GGA-PBEsol predicts that Si substituting for Al at the Σ3 (112)[1-10] symmetric tilt grain boundary in CsCl-type RuAl (number of solute atoms per unit GB area = 1.15 nm⁻²) (remark: not checked against measurements; the solute's site lies off the boundary plane) has an E_seg (best site, relative to the matching site in bulk RuAl, negative if bound) of 0.07 eV.